HfC in Fm-3m, Au migration by the vacancy mechanism, on Hf's site, paired with a vacancy of Hf
functional: RPBE on r2SCAN geometries
remark: not checked against measurements
solute–vacancy binding energy (positive = attractive): 3.03 eV

HfB2 in P6/mmm, hexagonal, vacancy-assisted lithium migration, on Hf's site, paired with a vacancy of Hf
functional: RPBE on r2SCAN geometries
remark: not checked against measurements; may not be converged with the cell's size
solute–vacancy binding energy (positive = attractive): -0.50 eV

NiSi in Pnma, orthorhombic, vacancy-assisted hafnium migration, on Ni's site, paired with a vacancy of Ni, axes b < a < c
functional: optB86b-vdW on r2SCAN geometries
remark: not checked against measurements; the host rearranges differently round the pair and the lone vacancy
solute–vacancy binding energy (positive = attractive): 0.63 eV

RhAl in Pm-3m, cubic, vacancy-assisted niobium migration, on Rh's site, paired with a vacancy of Rh
functional: optB86b-vdW on r2SCAN geometries
remark: not checked against measurements
solute–vacancy binding energy (positive = attractive): 0.08 eV

ZrN in Fm-3m, cubic, vacancy-assisted palladium migration, on N's site, paired with a vacancy of N
functional: PBEsol on r2SCAN geometries
remark: not checked against measurements
solute–vacancy binding energy (positive = attractive): 0.04 eV

HfN in Fm-3m, cubic, vacancy-assisted niobium migration, on Hf's site, paired with a vacancy of Hf
functional: r2SCAN
remark: not checked against measurements
solute–vacancy binding energy (positive = attractive): 0.03 eV

TaSi2 in P6222, hexagonal, vacancy-assisted tin migration, on Si's site, paired with a vacancy of Si
functional: r2SCAN
remark: not checked against measurements
solute–vacancy binding energy (positive = attractive): 0.44 eV

RuTi in Pm-3m, cubic, vacancy-assisted niobium migration, on Ru's site, paired with a vacancy of Ru
functional: optB86b-vdW on r2SCAN geometries
remark: not checked against measurements; a structure wasn't relaxed in its final electronic state
solute–vacancy binding energy (positive = attractive): -0.09 eV

Ru2Al3 in I4/mmm, tetragonal, vacancy-assisted chromium migration, on Al's site, paired with a vacancy of Al
functional: PBEsol on r2SCAN geometries
remark: not checked against measurements
solute–vacancy binding energy (positive = attractive): 0.34 eV

IrAl in Pm-3m, cubic, vacancy-assisted platinum migration, on Ir's site, paired with a vacancy of Ir
functional: r2SCAN
remark: not checked against measurements; the ideal crystal is unstable in this method
solute–vacancy binding energy (positive = attractive): 0.19 eV

NiAl in Pm-3m, Bi migration by the vacancy mechanism, starting from Bi on Ni's site and a vacancy of Ni, whose lowest pair has Bi moved to Al's site
functional: PBEsol on r2SCAN geometries
remark: not checked against measurements; may not be converged with the cell's size; the host rearranges differently round the pair and the lone vacancy
solute–vacancy binding energy (positive = attractive): 0.72 eV

MoC in P-6m2, hexagonal, vacancy-assisted iron migration, on Mo's site, paired with a vacancy of Mo
functional: r2SCAN
remark: not checked against measurements
solute–vacancy binding energy (positive = attractive): 0.15 eV